Crystal & Symmetry & Method & Electrons per atom (filled shells, Co 3d) & Band centre from the Fermi level (filled shells, Co 3d) [eV] & Electrons per atom (filled shells, Pd 4d) & Band centre from the Fermi level (filled shells, Pd 4d) [eV] & Electrons per atom (filled shells, Se 4p) & Band centre from the Fermi level (filled shells, Se 4p) [eV] \\
\hline
PdCo$_{2}$Se$_{4}$ & #12 & DFT-r2SCAN & 7.8 & -1.81 & 9.0 & -3.21 & 4.4 & -4.04 \\